Computed values

Crystal	Functional	Remark	Result
film of P213 FeSi (110) on I-43m Li3NbO4 (110)	r2SCAN+rVV10 with HSE06 band edges	-	valence band offset of FeSi with respect to Li3NbO4 3.51 eV; conduction band offset of FeSi with respect to Li3NbO4 -0.52 eV
a-ZrO2 with a largely disordered Zr3Ni overlayer, interfacial oxygen 4.5 nm⁻²	r2SCAN	a learned potential made the glass; this method failed its lab check	Φm,eff 3.676 eV